Relaxed structures from a DFT study of these cases:
- the reaction Zr(HCOO)3* + F* + HCOOH(g) → Zr(HCOO)4* + HF(g) at the added Zr atom (originally bonded to 6 F) on β-ZrF4(100) with one added ZrF4 unit
- the reaction Zr(HCOO)4* → Zr(HCOO)4(g) at the added Zr atom (originally bonded to 6 F) on β-ZrF4(100) with one added ZrF4 unit
- the reaction Zr* + 4 F* → ZrF4(g) at the added Zr atom (originally bonded to 6 F) on β-ZrF4(100) with one added ZrF4 unit
- the reaction Zr* + 4 F* + 4 HCOOH(g) → Zr(HCOO)4(g) + 4 HF(g) at the added Zr atom (originally bonded to 6 F) on β-ZrF4(100) with one added ZrF4 unit
- the etch reaction ZrF4(s) + 4 HCOOH(g) → Zr(HCOO)4(g) + 4 HF(g) of bulk ZrF4 (C2/c)
- the added Zr atom (originally bonded to 6 F) carrying 3 HCOO (the surface has 3 F fewer) on β-ZrF4(100) with one added ZrF4 unit
- the added Zr atom (originally bonded to 6 F) carrying 4 HCOO (the surface has 4 F fewer) on β-ZrF4(100) with one added ZrF4 unit

They can include metastable forms and reference structures, such as a clean host or a free molecule. Learned potentials proposed many of the starting structures, and made any amorphous part.

A slab (C4F128H4O8Zr33), relaxed in r2SCAN+rVV10 with the first 54 atoms held:
177
Lattice="12.5928 0 0 3.1541 12.1914 0 0 0 35" pbc="T T F"
F 8.293 0.229 6.013
F 3.203 1.425 6
F 3.574 6.325 6.014
F 11.076 7.521 6
F 10.513 4.226 6.604
F 6.764 6.041 6.618
F 5.794 10.322 6.604
F 14.638 12.137 6.617
F 1.495 4.386 6.896
F 9.369 10.482 6.896
F 5.878 0.895 7.079
F 13.751 6.991 7.079
F 4.005 3.724 7.285
F 11.879 9.819 7.285
Zr 4.113 1.719 7.613
Zr 2.83 5.574 7.57
Zr 11.987 7.815 7.613
Zr 10.704 11.67 7.57
F 10.845 2.102 8.087
F 6.126 8.197 8.088
F 8.74 5.354 8.188
F 4.021 11.45 8.188
F 11.486 5.972 8.32
F 6.767 12.068 8.32
F 4.787 5.819 8.4
F 12.66 11.915 8.4
Zr 11.532 0.152 8.48
Zr 10.416 4.125 8.471
Zr 6.812 6.248 8.48
Zr 5.697 10.221 8.471
F 7.436 0.999 9.049
F 2.662 2.151 9
F 2.717 7.094 9.049
F 10.536 8.247 9.001
F 0.376 1.393 9.327
F 5.309 2.244 9.284
F 8.855 3.015 9.265
F 12.305 3.808 9.312
F 6.688 4.335 9.289
F 8.249 7.488 9.327
F 13.182 8.34 9.285
F 4.135 9.111 9.265
F 7.586 9.904 9.312
F 14.561 10.431 9.289
F 2.225 4.56 9.396
F 10.1 10.656 9.396
F 10.72 0.757 10.428
Zr 7.088 2.545 10.386
Zr 1.327 2.974 10.4
F 10.132 5.055 10.414
F 6.001 6.853 10.428
Zr 2.369 8.641 10.386
Zr 9.201 9.069 10.4
F 5.413 11.15 10.414
F 6.194 0.952 11.427
F 1.834 1.192 11.445
F 14.062 7.052 11.435
F 8.635 1.642 11.491
F 3.102 3.345 11.478
F 8.03 4.054 11.471
F 13.393 4.636 11.548
F 9.7 7.294 11.462
F 3.924 7.743 11.5
F 10.988 9.458 11.456
F 3.315 10.147 11.467
F 8.68 10.734 11.543
F 12.284 2.451 11.56
F 5.626 3.48 11.55
F 7.558 8.553 11.566
F 13.502 9.571 11.554
Zr 4.664 11.487 12.337
F 12.211 0.091 12.367
Zr 10.603 1.464 12.363
F 10.3 3.488 12.371
Zr 9.384 5.388 12.355
F 7.493 6.186 12.382
Zr 5.898 7.559 12.37
F 5.575 9.581 12.401
F 5.081 5.691 12.744
F 12.958 11.785 12.748
F 11.39 5.699 12.753
F 6.668 11.793 12.762
F 2.679 5.166 13.14
F 10.564 11.302 13.135
F 4.595 1.789 13.153
Zr 4.303 3.816 13.158
Zr 13.389 5.991 13.169
F 12.486 7.903 13.197
Zr 12.162 9.919 13.164
Zr 8.681 12.089 13.157
F 6.89 1.313 13.916
F 2.226 7.366 13.88
F 10.441 8.946 13.88
F 1.509 0.648 13.951
F 9.309 1.788 13.988
F 2.646 2.827 14.001
F 13.075 4.049 14.031
F 8.675 4.296 14.046
F 9.388 6.722 13.999
F 4.607 7.873 14.002
F 14.13 9.789 14.028
F 8.296 10.171 14.02
F 3.923 10.427 14.043
F 11.807 1.876 14.058
F 6.218 3.67 14.066
F 7.11 7.941 14.103
F 4.912 0.224 15.127
Zr 0.981 2.317 15.099
Zr 7.814 2.709 15.132
F 4.14 4.577 15.1
F 12.736 6.277 15.101
Zr 8.882 8.441 15.121
Zr 3.073 8.801 15.062
F 12.013 10.62 15.106
F 13.868 8.265 16.013
F 0.194 0.667 16.141
F 8.102 0.817 16.098
F 10.683 7.768 16.138
F 4.882 9.259 16.109
F 9.756 10.126 16.079
F 2.63 1.42 16.199
F 1.92 3.804 16.241
F 3.472 7.048 16.227
F 6.061 2.256 16.26
F 9.53 2.947 16.29
F 8.289 6.841 16.333
F 12.149 3.095 16.42
F 7.428 4.323 16.39
F 7.493 9.175 16.481
F 2.669 10.212 16.56
Zr 3.342 5.109 17.033
F 13.314 11.823 16.967
Zr 4.504 1.13 17.052
F 5.373 5.548 17.145
Zr 12.449 7.278 17.142
Zr 11.195 11.184 17.099
F 6.774 11.435 17.13
F 11.486 5.471 17.234
F 14.014 5.896 17.291
F 4.065 3.166 17.425
F 12.239 9.443 17.367
F 6.206 0.001 17.536
Zr 5.897 9.672 17.84
Zr 15.147 11.86 17.79
Zr 7.305 5.794 17.89
Zr 10.766 3.556 17.969
F 9.224 4.959 18.072
F 6.328 7.636 18.052
F 4.518 11.406 18.088
F 11.725 1.571 18.373
F 10.201 9.986 18.603
O 13.871 7.886 18.661
F 11.237 7.54 18.827
F 4.363 9.035 18.808
F 4.24 1.039 18.933
F 3.407 5.294 18.907
O 11.749 12.062 18.884
F 9.474 2.612 19.024
F 6.774 4.608 19.275
F 11.833 4.103 19.445
O 8.312 6.931 19.394
O 7 10.07 19.506
F 14.662 11.137 19.475
C 13.857 8.539 19.73
C 11.448 12.114 20.121
H 14.819 8.67 20.235
O 12.844 9.056 20.269
C 8.939 6.47 20.391
Zr 10.749 8.987 20.415
C 7.752 10.35 20.486
H 8.387 0.912 20.584
H 8.679 5.471 20.764
O 8.741 9.682 20.808
O 11.088 11.154 20.816
O 9.834 7.101 20.986
H 7.478 11.231 21.079
F 11.073 8.947 22.277

A slab (C4F128H4O8Zr33), relaxed in r2SCAN+rVV10 with the first 54 atoms held:
177
Lattice="12.5928 0 0 3.1541 12.1914 0 0 0 35" pbc="T T F"
F 8.293 0.229 6.013
F 3.203 1.425 6
F 3.574 6.325 6.014
F 11.076 7.521 6
F 10.513 4.226 6.604
F 6.764 6.041 6.618
F 5.794 10.322 6.604
F 14.638 12.137 6.617
F 1.495 4.386 6.896
F 9.369 10.482 6.896
F 5.878 0.895 7.079
F 13.751 6.991 7.079
F 4.005 3.724 7.285
F 11.879 9.819 7.285
Zr 4.113 1.719 7.613
Zr 2.83 5.574 7.57
Zr 11.987 7.815 7.613
Zr 10.704 11.67 7.57
F 10.845 2.102 8.087
F 6.126 8.197 8.088
F 8.74 5.354 8.188
F 4.021 11.45 8.188
F 11.486 5.972 8.32
F 6.767 12.068 8.32
F 4.787 5.819 8.4
F 12.66 11.915 8.4
Zr 11.532 0.152 8.48
Zr 10.416 4.125 8.471
Zr 6.812 6.248 8.48
Zr 5.697 10.221 8.471
F 7.436 0.999 9.049
F 2.662 2.151 9
F 2.717 7.094 9.049
F 10.536 8.247 9.001
F 0.376 1.393 9.327
F 5.309 2.244 9.284
F 8.855 3.015 9.265
F 12.305 3.808 9.312
F 6.688 4.335 9.289
F 8.249 7.488 9.327
F 13.182 8.34 9.285
F 4.135 9.111 9.265
F 7.586 9.904 9.312
F 14.561 10.431 9.289
F 2.225 4.56 9.396
F 10.1 10.656 9.396
F 10.72 0.757 10.428
Zr 7.088 2.545 10.386
Zr 1.327 2.974 10.4
F 10.132 5.055 10.414
F 6.001 6.853 10.428
Zr 2.369 8.641 10.386
Zr 9.201 9.069 10.4
F 5.413 11.15 10.414
F 6.19 0.944 11.411
F 1.838 1.196 11.446
F 14.047 7.053 11.421
F 10.997 9.465 11.442
F 8.632 1.639 11.499
F 3.098 3.358 11.49
F 8.033 4.051 11.476
F 13.393 4.639 11.535
F 9.703 7.291 11.46
F 3.92 7.736 11.501
F 3.318 10.14 11.464
F 12.282 2.453 11.559
F 5.633 3.481 11.559
F 7.558 8.549 11.563
F 13.509 9.567 11.57
F 8.682 10.724 11.557
F 12.215 0.087 12.347
Zr 4.663 11.484 12.335
Zr 10.603 1.462 12.362
F 10.299 3.486 12.375
Zr 9.384 5.387 12.357
F 7.487 6.18 12.384
Zr 5.893 7.559 12.37
F 5.575 9.58 12.397
F 5.078 5.692 12.751
F 11.389 5.692 12.77
F 6.67 11.79 12.754
F 12.963 11.787 12.767
F 4.589 1.793 13.123
F 10.568 11.327 13.126
Zr 8.68 12.101 13.147
Zr 4.305 3.82 13.169
F 2.681 5.174 13.157
Zr 13.397 5.993 13.151
F 12.463 7.903 13.216
Zr 12.151 9.919 13.165
F 2.231 7.412 13.831
F 10.389 8.97 13.827
F 1.516 0.643 13.948
F 6.881 1.346 13.891
F 9.319 1.803 14.01
F 11.807 1.839 14.049
F 2.666 2.827 14.023
F 13.074 4.017 13.995
F 9.373 6.719 13.986
F 4.618 7.877 14.016
F 3.913 10.42 14.038
F 6.213 3.678 14.09
F 8.687 4.286 14.069
F 7.116 7.963 14.087
F 14.103 9.803 14.059
F 8.297 10.219 14.066
F 4.892 0.275 15.117
Zr 0.977 2.311 15.089
Zr 7.813 2.702 15.141
F 4.136 4.573 15.119
F 12.87 6.257 15.083
Zr 8.88 8.445 15.111
Zr 3.058 8.798 15.067
F 11.958 10.583 15.114
F 8.064 0.753 16.019
F 10.707 7.74 16.016
F 0.204 0.639 16.148
F 13.899 8.283 16.074
F 2.608 1.436 16.209
F 1.881 3.835 16.244
F 3.469 7.02 16.213
F 4.85 9.26 16.15
F 9.739 10.065 16.172
F 6.079 2.262 16.296
F 8.287 6.859 16.32
F 9.463 2.852 16.429
F 12.122 3.019 16.371
F 7.44 4.34 16.394
F 7.461 9.175 16.468
F 2.676 10.24 16.551
F 11.444 5.373 16.919
Zr 4.487 1.136 17.04
Zr 3.322 5.107 17.049
F 13.275 11.737 16.989
Zr 12.404 7.23 17.13
Zr 11.18 11.188 17.11
F 6.727 11.446 17.116
F 5.375 5.504 17.187
F 4.043 3.155 17.424
F 14.011 5.927 17.39
F 12.12 9.402 17.376
F 9.319 12.175 17.497
Zr 15.133 11.853 17.789
Zr 10.818 3.635 17.937
Zr 7.321 5.811 17.88
Zr 5.905 9.67 17.853
F 9.252 5.032 18.035
F 6.289 7.627 18.031
F 4.492 11.413 18.159
F 11.574 1.549 18.328
O 8.522 0.262 18.749
F 11.244 7.165 18.667
O 13.749 7.984 18.77
F 10.285 10.19 18.786
F 4.233 1.024 18.929
F 3.419 5.264 18.924
F 4.415 9.053 18.893
F 12.23 4.137 19.112
O 8.356 7.128 19.265
F 9.724 2.977 19.38
F 6.867 4.716 19.358
O 7.084 10.114 19.489
F 14.55 11.122 19.453
C 13.592 8.562 19.852
C 8.419 0.418 19.993
C 9.158 6.898 20.192
O 12.487 9.011 20.31
H 8.59 1.429 20.374
H 9.368 5.864 20.496
H 14.473 8.709 20.486
C 7.556 10.768 20.464
O 9.732 7.815 20.841
Zr 10.634 9.686 20.823
O 11.319 11.696 20.816
H 6.931 11.561 20.89
O 8.668 10.56 20.978
F 10.821 9.679 22.707

A slab (C4F128H4O8Zr33), relaxed in r2SCAN+rVV10 with the first 54 atoms held:
177
Lattice="12.5928 0 0 3.1541 12.1914 0 0 0 35" pbc="T T F"
F 8.293 0.229 6.013
F 3.203 1.425 6
F 3.574 6.325 6.014
F 11.076 7.521 6
F 10.513 4.226 6.604
F 6.764 6.041 6.618
F 5.794 10.322 6.604
F 14.638 12.137 6.617
F 1.495 4.386 6.896
F 9.369 10.482 6.896
F 5.878 0.895 7.079
F 13.751 6.991 7.079
F 4.005 3.724 7.285
F 11.879 9.819 7.285
Zr 4.113 1.719 7.613
Zr 2.83 5.574 7.57
Zr 11.987 7.815 7.613
Zr 10.704 11.67 7.57
F 10.845 2.102 8.087
F 6.126 8.197 8.088
F 8.74 5.354 8.188
F 4.021 11.45 8.188
F 11.486 5.972 8.32
F 6.767 12.068 8.32
F 4.787 5.819 8.4
F 12.66 11.915 8.4
Zr 11.532 0.152 8.48
Zr 10.416 4.125 8.471
Zr 6.812 6.248 8.48
Zr 5.697 10.221 8.471
F 7.436 0.999 9.049
F 2.662 2.151 9
F 2.717 7.094 9.049
F 10.536 8.247 9.001
F 0.376 1.393 9.327
F 5.309 2.244 9.284
F 8.855 3.015 9.265
F 12.305 3.808 9.312
F 6.688 4.335 9.289
F 8.249 7.488 9.327
F 13.182 8.34 9.285
F 4.135 9.111 9.265
F 7.586 9.904 9.312
F 14.561 10.431 9.289
F 2.225 4.56 9.396
F 10.1 10.656 9.396
F 10.72 0.757 10.428
Zr 7.088 2.545 10.386
Zr 1.327 2.974 10.4
F 10.132 5.055 10.414
F 6.001 6.853 10.428
Zr 2.369 8.641 10.386
Zr 9.201 9.069 10.4
F 5.413 11.15 10.414
F 6.213 0.958 11.446
F 1.821 1.194 11.447
F 14.069 7.05 11.444
F 10.999 9.469 11.438
F 8.642 1.645 11.492
F 3.096 3.33 11.495
F 8.031 4.05 11.468
F 13.385 4.638 11.539
F 9.706 7.293 11.454
F 3.92 7.741 11.496
F 3.313 10.151 11.461
F 8.69 10.743 11.539
F 12.274 2.459 11.557
F 5.631 3.484 11.563
F 7.56 8.557 11.568
F 13.503 9.567 11.553
Zr 4.663 11.488 12.339
F 12.211 0.097 12.376
Zr 10.602 1.464 12.372
F 10.291 3.488 12.395
Zr 9.379 5.385 12.352
F 7.489 6.186 12.36
Zr 5.891 7.56 12.362
F 5.574 9.585 12.4
F 5.088 5.689 12.749
F 6.667 11.811 12.741
F 11.389 5.688 12.761
F 12.962 11.779 12.752
F 4.612 1.791 13.146
F 2.682 5.152 13.118
F 10.564 11.304 13.148
Zr 4.31 3.816 13.173
Zr 13.393 5.979 13.154
F 12.484 7.895 13.196
Zr 12.158 9.914 13.158
Zr 8.679 12.09 13.165
F 10.411 8.946 13.813
F 2.215 7.322 13.932
F 1.517 0.652 13.967
F 6.884 1.287 13.992
F 9.295 1.778 13.997
F 13.104 4.04 14.046
F 9.37 6.722 13.967
F 4.584 7.878 13.986
F 14.129 9.752 14.014
F 8.241 10.165 13.974
F 3.904 10.432 14.027
F 11.812 1.886 14.069
F 2.692 2.821 14.066
F 6.211 3.653 14.119
F 8.638 4.299 14.054
F 7.082 7.931 14.09
F 4.858 0.224 15.129
Zr 0.988 2.303 15.135
F 4.159 4.647 15.095
F 12.723 6.28 15.084
Zr 8.86 8.45 15.076
Zr 3.067 8.8 15.066
F 12.05 10.604 15.115
Zr 7.829 2.712 15.175
F 9.747 10.198 15.915
F 10.65 7.754 16.031
F 13.886 8.269 16.069
F 4.884 9.308 16.063
F 12.745 0.637 16.158
F 8.148 0.81 16.184
F 9.597 3.004 16.223
F 2.596 1.401 16.266
F 6.09 2.234 16.301
F 1.946 3.822 16.252
F 8.253 6.835 16.258
F 3.536 7.083 16.262
F 12.192 3.032 16.487
F 7.483 4.292 16.532
F 7.495 9.19 16.458
F 15.24 10.253 16.524
Zr 3.39 5.131 17.04
Zr 4.502 1.139 17.063
F 11.483 5.356 17.089
Zr 12.405 7.198 17.057
Zr 11.127 11.12 17.1
F 5.446 5.514 17.235
F 6.791 11.441 17.207
F 13.216 11.748 17.203
F 14.056 5.933 17.263
F 4.088 3.177 17.387
F 12.11 9.35 17.353
F 9.337 12.148 17.522
Zr 5.874 9.68 17.81
Zr 15.136 11.824 17.841
Zr 7.414 5.888 17.946
Zr 10.755 3.518 17.981
F 6.3 7.662 18.054
F 4.52 11.421 18.11
F 9.262 4.977 18.215
F 9.86 9.676 18.327
F 11.733 1.526 18.439
F 11.024 7.267 18.585
F 4.298 9.033 18.707
F 9.396 2.477 18.844
O 13.567 7.795 18.779
F 4.298 1.106 18.945
F 3.395 5.264 18.918
F 8.556 7.355 18.974
O 11.446 11.638 19.077
F 11.833 4.066 19.442
F 14.701 11.019 19.505
F 6.853 5.123 19.575
O 6.918 9.962 19.557
C 13.321 8.426 19.835
Zr 10.09 8.501 20.014
O 12.199 8.841 20.229
C 10.84 11.599 20.199
H 14.18 8.643 20.479
C 7.136 9.476 20.711
O 10.271 10.615 20.697
H 7.696 0.343 20.772
O 10.147 6.571 21.033
O 8.193 8.931 21.048
H 6.332 9.562 21.453
C 10.389 7.1 22.166
O 10.497 8.346 22.251
H 10.5 6.46 23.051

A slab (C4F128H4O8Zr33), relaxed in r2SCAN+rVV10 with the first 54 atoms held:
177
Lattice="12.5928 0 0 3.1541 12.1914 0 0 0 35" pbc="T T F"
F 8.293 0.229 6.013
F 3.203 1.425 6
F 3.574 6.325 6.014
F 11.076 7.521 6
F 10.513 4.226 6.604
F 6.764 6.041 6.618
F 5.794 10.322 6.604
F 14.638 12.137 6.617
F 1.495 4.386 6.896
F 9.369 10.482 6.896
F 5.878 0.895 7.079
F 13.751 6.991 7.079
F 4.005 3.724 7.285
F 11.879 9.819 7.285
Zr 4.113 1.719 7.613
Zr 2.83 5.574 7.57
Zr 11.987 7.815 7.613
Zr 10.704 11.67 7.57
F 10.845 2.102 8.087
F 6.126 8.197 8.088
F 8.74 5.354 8.188
F 4.021 11.45 8.188
F 11.486 5.972 8.32
F 6.767 12.068 8.32
F 4.787 5.819 8.4
F 12.66 11.915 8.4
Zr 11.532 0.152 8.48
Zr 10.416 4.125 8.471
Zr 6.812 6.248 8.48
Zr 5.697 10.221 8.471
F 7.436 0.999 9.049
F 2.662 2.151 9
F 2.717 7.094 9.049
F 10.536 8.247 9.001
F 0.376 1.393 9.327
F 5.309 2.244 9.284
F 8.855 3.015 9.265
F 12.305 3.808 9.312
F 6.688 4.335 9.289
F 8.249 7.488 9.327
F 13.182 8.34 9.285
F 4.135 9.111 9.265
F 7.586 9.904 9.312
F 14.561 10.431 9.289
F 2.225 4.56 9.396
F 10.1 10.656 9.396
F 10.72 0.757 10.428
Zr 7.088 2.545 10.386
Zr 1.327 2.974 10.4
F 10.132 5.055 10.414
F 6.001 6.853 10.428
Zr 2.369 8.641 10.386
Zr 9.201 9.069 10.4
F 5.413 11.15 10.414
F 1.835 1.19 11.448
F 11.015 9.442 11.422
F 6.214 0.967 11.462
F 8.644 1.637 11.475
F 3.092 3.343 11.491
F 8.033 4.048 11.451
F 14.07 7.074 11.476
F 9.716 7.302 11.459
F 3.922 7.734 11.5
F 13.503 9.584 11.545
F 3.311 10.141 11.477
F 8.685 10.736 11.546
F 12.286 2.457 11.56
F 5.618 3.486 11.551
F 13.397 4.643 11.561
F 7.56 8.557 11.561
Zr 9.384 5.391 12.329
F 7.492 6.188 12.332
F 12.222 0.097 12.364
Zr 10.612 1.471 12.361
F 10.303 3.494 12.37
Zr 5.886 7.556 12.375
F 5.574 9.58 12.393
Zr 4.665 11.483 12.353
F 5.092 5.686 12.79
F 11.386 5.698 12.796
F 6.673 11.781 12.762
F 12.995 11.783 12.763
F 4.602 1.784 13.148
F 2.684 5.176 13.145
Zr 12.177 9.915 13.116
F 10.594 11.32 13.055
Zr 4.283 3.806 13.17
Zr 13.397 5.983 13.207
F 12.481 7.893 13.229
Zr 8.681 12.09 13.167
F 10.445 8.985 13.84
F 9.256 1.799 13.933
F 1.504 0.643 13.967
F 2.642 2.816 14.044
F 8.614 4.328 13.971
F 9.346 6.718 13.975
F 2.204 7.361 13.991
F 4.604 7.905 14.024
F 8.377 10.214 14.048
F 6.864 1.208 14.088
F 11.785 1.871 14.076
F 6.216 3.616 14.051
F 13.072 4.03 14.055
F 7.13 7.944 14.058
F 14.093 9.752 14.078
F 3.94 10.408 14.073
F 4.761 0.235 15.134
Zr 7.834 2.757 15.115
F 4.132 4.549 15.11
Zr 8.907 8.423 15.088
F 11.997 10.713 15.065
Zr 0.955 2.286 15.168
F 12.805 6.233 15.167
Zr 3.087 8.825 15.161
F 10.754 7.596 15.869
F 9.631 3.2 16.047
F 12.753 0.63 16.156
F 8.313 0.983 16.193
F 3.492 7.021 16.241
F 13.89 8.288 16.222
F 7.365 9.322 16.201
F 9.836 9.92 16.236
F 2.62 1.413 16.252
F 6.096 2.3 16.292
F 1.879 3.845 16.266
F 7.457 4.39 16.339
F 4.878 9.137 16.309
F 8.258 6.993 16.439
F 12.16 3.035 16.529
F 2.68 10.339 16.504
Zr 4.537 1.18 17.048
Zr 3.318 5.113 17.046
Zr 11.311 11.258 16.963
F 5.378 5.465 17.1
Zr 12.332 7.22 17.126
F 9.417 12.119 17.206
F 13.267 11.702 17.279
F 4.026 3.16 17.443
F 11.541 5.376 17.377
F 14.053 6.004 17.403
F 12.012 9.365 17.384
F 6.742 11.512 17.481
Zr 7.272 5.733 17.922
Zr 6.217 9.588 17.894
Zr 10.595 3.431 17.958
F 6.151 7.561 18.033
Zr 15.386 11.866 17.999
F 9.186 5.011 18.09
F 10.487 7.584 18.34
F 4.425 10.469 18.32
F 11.283 1.489 18.353
F 8.981 2.528 18.505
F 8.252 9.39 18.539
F 1.083 0.734 18.689
F 4.761 1.131 18.927
F 3.479 5.333 18.911
O 11.106 11.378 18.997
O 13.062 7.651 19.055
F 6.682 4.583 19.281
F 8.162 6.946 19.339
F 14.617 10.98 19.51
F 11.305 3.943 19.647
Zr 9.562 8.405 19.976
C 12.788 8.392 20.043
O 6.054 9.446 19.982
C 10.405 11.469 20.051
O 11.662 8.833 20.355
O 9.722 10.54 20.515
H 7.267 0.237 20.577
H 13.631 8.671 20.684
C 6.655 9.204 21.074
O 7.841 8.863 21.213
O 9.944 7.005 21.302
C 9.371 5.927 21.863
H 10.105 5.121 22.008
H 6.052 9.316 21.983
O 8.216 5.855 22.17

A slab (C4F128H4O8Zr33), relaxed in r2SCAN+rVV10 with the first 54 atoms held:
177
Lattice="12.5928 0 0 3.1541 12.1914 0 0 0 35" pbc="T T F"
F 8.293 0.229 6.013
F 3.203 1.425 6
F 3.574 6.325 6.014
F 11.076 7.521 6
F 10.513 4.226 6.604
F 6.764 6.041 6.618
F 5.794 10.322 6.604
F 14.638 12.137 6.617
F 1.495 4.386 6.896
F 9.369 10.482 6.896
F 5.878 0.895 7.079
F 13.751 6.991 7.079
F 4.005 3.724 7.285
F 11.879 9.819 7.285
Zr 4.113 1.719 7.613
Zr 2.83 5.574 7.57
Zr 11.987 7.815 7.613
Zr 10.704 11.67 7.57
F 10.845 2.102 8.087
F 6.126 8.197 8.088
F 8.74 5.354 8.188
F 4.021 11.45 8.188
F 11.486 5.972 8.32
F 6.767 12.068 8.32
F 4.787 5.819 8.4
F 12.66 11.915 8.4
Zr 11.532 0.152 8.48
Zr 10.416 4.125 8.471
Zr 6.812 6.248 8.48
Zr 5.697 10.221 8.471
F 7.436 0.999 9.049
F 2.662 2.151 9
F 2.717 7.094 9.049
F 10.536 8.247 9.001
F 0.376 1.393 9.327
F 5.309 2.244 9.284
F 8.855 3.015 9.265
F 12.305 3.808 9.312
F 6.688 4.335 9.289
F 8.249 7.488 9.327
F 13.182 8.34 9.285
F 4.135 9.111 9.265
F 7.586 9.904 9.312
F 14.561 10.431 9.289
F 2.225 4.56 9.396
F 10.1 10.656 9.396
F 10.72 0.757 10.428
Zr 7.088 2.545 10.386
Zr 1.327 2.974 10.4
F 10.132 5.055 10.414
F 6.001 6.853 10.428
Zr 2.369 8.641 10.386
Zr 9.201 9.069 10.4
F 5.413 11.15 10.414
F 6.196 0.953 11.434
F 1.841 1.189 11.442
F 14.058 7.05 11.432
F 8.635 1.642 11.495
F 3.096 3.351 11.481
F 5.615 3.483 11.535
F 8.028 4.054 11.464
F 13.393 4.638 11.549
F 9.707 7.299 11.466
F 3.922 7.741 11.501
F 10.991 9.464 11.452
F 3.314 10.145 11.474
F 8.685 10.736 11.542
F 12.298 2.442 11.568
F 7.56 8.553 11.568
F 13.498 9.567 11.552
F 10.311 3.482 12.341
Zr 9.388 5.387 12.348
Zr 4.666 11.49 12.338
F 12.208 0.085 12.376
Zr 10.603 1.462 12.366
F 7.498 6.187 12.373
Zr 5.898 7.558 12.371
F 5.575 9.58 12.395
F 5.079 5.695 12.745
F 12.947 11.784 12.747
F 11.391 5.699 12.767
F 6.666 11.793 12.762
F 4.592 1.788 13.153
Zr 4.305 3.813 13.153
F 2.682 5.174 13.154
Zr 13.396 5.993 13.167
F 12.484 7.899 13.205
Zr 12.158 9.912 13.16
F 10.562 11.293 13.156
Zr 8.679 12.082 13.165
F 6.888 1.308 13.92
F 2.222 7.39 13.868
F 10.431 8.932 13.87
F 1.507 0.66 13.952
F 9.318 1.797 13.994
F 2.644 2.836 14.002
F 6.23 3.669 14.021
F 13.066 4.051 14.03
F 8.702 4.282 14.006
F 9.379 6.704 14.017
F 4.612 7.887 14.009
F 14.143 9.805 14.01
F 8.284 10.159 14.009
F 11.806 1.874 14.066
F 7.108 7.921 14.107
F 3.955 10.435 14.062
F 4.898 0.227 15.131
Zr 0.977 2.325 15.107
Zr 7.81 2.731 15.118
F 4.164 4.569 15.1
F 12.775 6.279 15.114
Zr 8.874 8.418 15.13
Zr 3.076 8.819 15.058
F 12.031 10.601 15.116
F 13.839 8.316 16.012
F 9.754 10.149 16.02
F 8.114 0.833 16.082
F 10.703 7.787 16.124
F 0.211 0.671 16.168
F 2.632 1.448 16.205
F 6.064 2.293 16.239
F 1.914 3.837 16.226
F 7.458 4.428 16.235
F 3.403 7.053 16.191
F 4.858 9.221 16.192
F 9.498 2.986 16.332
F 12.138 3.089 16.436
F 8.289 6.861 16.414
F 7.478 9.205 16.448
F 2.659 10.243 16.534
Zr 3.357 5.128 17.018
F 13.3 11.834 16.976
Zr 4.508 1.157 17.051
F 5.364 5.724 17.071
Zr 12.464 7.275 17.122
Zr 11.177 11.201 17.051
F 11.466 5.474 17.192
F 6.748 11.464 17.163
F 14.019 5.901 17.333
F 4.067 3.198 17.409
F 12.197 9.464 17.434
F 6.206 0.033 17.493
Zr 15.139 11.853 17.804
Zr 7.263 5.687 17.93
Zr 5.958 9.654 17.884
Zr 10.76 3.587 17.984
F 9.221 5.045 18.184
F 6.539 7.659 18.188
F 4.485 11.349 18.155
F 11.703 1.559 18.389
F 10.06 10.007 18.494
F 6.602 4.06 18.652
O 13.823 7.909 18.688
F 11.224 7.489 18.781
F 4.252 1.075 18.932
F 3.473 5.335 18.888
F 4.48 8.966 18.896
O 11.69 12.061 18.876
F 9.499 2.651 19.072
F 11.921 4.105 19.398
F 14.551 11.071 19.439
O 7.119 10.105 19.502
O 8.934 7.653 19.723
C 13.757 8.403 19.839
O 7.455 6.056 20.056
C 11.609 11.971 20.135
Zr 10.602 8.954 20.212
H 14.704 8.498 20.381
O 12.716 8.798 20.428
C 8.24 6.932 20.488
C 7.723 10.526 20.541
H 8.7 0.687 20.697
O 11.289 10.945 20.764
O 8.83 10.138 20.931
H 7.197 11.286 21.131
H 8.326 7.06 21.574
F 10.448 8.148 21.931
